Simulation summary

We ran PBE0-D3(BJ)//ωB97X-D3(BJ) on gaseous S(OEt)2 (name: diethoxosulfur) (remark: not checked against measurements) and found that its vertical ionization energy is 8.35 eV, its adiabatic ionization energy is 7.75 eV, its adiabatic electron affinity is 0.20 eV and its anion vertical detachment energy is 2.48 eV.
When a Si atom (bonded to 1 O at 1.65 Å and 2 Si at 2.32 to 2.33 Å; 0.0 Å from the defect's centre; 0.6 Å into the Si from the interface) at a Si dangling bond (backed by two Si and one O) (charge 0; spin moment 1 μB; 0.6 Å into the Si from the interface) in a stack of Si(001)–HfSiO4 interface is calculated with HSE06 (remark: one small model of the interface), the intrinsic-atomic-orbital (IAO) charge of Si (ground state) is 0.51 e.
When P42/nmc tetragonal Hf0.5Zr0.5O2:(Sc,H), Sc on 6.25% of cation sites, H on 3.12% of anion sites (zero external stress, random alloy modelled by one Hf15Zr15Sc2O62H2 SQS) is calculated with HSE06 (remark: not checked against measurements), the calculated band gap (counting any defect levels) is 5.40 eV.
When the reaction Ti(CH3)Cl3* → Ti(CH2)Cl3* + H* on Al-terminated γ-TiAl(110) precovered with 3.7 CH3CH(CH2)CH3 per nm² (1.37 nm² cell) is calculated with optB88-vdW//rev-vdW-DF2 (remark: the same calculation in rev-vdW-DF2 missed its lab check on clean surfaces' barriers; the barrier may be too high, as the path starts above the reactants' lowest state; the surface itself rearranges; the layer rearranges into a higher form than its reference, and a lower one may exist; may include a further rebuilding of the surface; any barrier to entering the layer is left out), the energy of the transition state relative to the gas-phase reactant is -0.04 eV.
When the ligand transfer F* + AlCl(CH3)2 → CH3* + AlFCl(CH3), which hands CH3 to a top Zn atom (originally bonded to 5 F; already with 1 CH3 in place of as many F) on (110) ZnF2 surface (in-plane supercell area: 1.65 nm2) is calculated with rev-vdW-DF2//r2SCAN+rVV10 (remark: not checked against measurements), the adsorption energy before reaction (negative if bound) is -1.90 eV and the reaction energy (from the separated reactants to the adsorbed products, before desorption) is -1.18 eV.
We ran HSE06 on a Tc atom occupying a Ga lattice site in GaP (charge -1, spin 1/2, about C3v symmetry, nucleus: Tc with 4 P at 2.29 to 2.33 Å, part of the defect and with the most spin) (remark: transition-metal guests' couplings missed their lab check; the orbital term is left out, and may be large) and found that its principal ⁹⁹Tc hyperfine value (smallest in size) is 92.8 MHz, its principal ⁹⁹Tc hyperfine value (middle in size) is -225 MHz, its principal ⁹⁹Tc hyperfine value (largest in size) is -225 MHz and its core-polarization part of the isotropic ⁹⁹Tc hyperfine coupling is -39.7 MHz.
When an O atom (neighbours Ga at 1.85 Å (which has 4 O), Zn at 1.99 Å (4 O), In at 2.17 Å (6 O), In at 2.43 Å (4 O); 3.06 Å from the defect) at an O vacancy holding two H (charge 0; as two H on metals; the missing O was bonded to 3 In and 1 Ga; nearest metals Ga at 1.8 Å, In at 2.3 Å, In at 2.4 Å, In at 2.5 Å and In at 3.6 Å) in amorphous indium gallium zinc oxide with an atomic ratio of In:Ga:Zn = 10:1:1 is calculated with HSE06 ΔSCF on r2SCAN geometries (remark: not checked against measurements; a learned potential made the glass; includes a lasting rearrangement of the glass), the core-level O 1s binding-energy shift (relative to its element's mean in the defect-free film) is 0.21 eV.
When N on O's site next to a vacancy of Mg in MgO [Fm-3m] (charge 0, spin 1/2, about Cs symmetry, nucleus: N with 1 O at 1.42 Å and 3 Mg at 2.10 to 2.21 Å, part of the defect and with the most spin) is calculated with r2SCAN on HSE06 geometries (remark: this charge is never the stable one; in a test radical the isotropic part was over 25% off the all-electron value), the isotropic ¹⁴N hyperfine coupling a is 54.9 MHz and the axial ¹⁴N hyperfine coupling b (A∥ = a + 2b) is 35.7 MHz.